Computed values

With r2SCAN+rVV10, we obtain for the (10-10) AuAlS2 surface in No. 194 an ionization energy of 6.31 eV. Calculations on the (110) Tl2CdSnS4 surface in No. 121 with r2SCAN+rVV10 yield an ionization energy of 4.84 eV.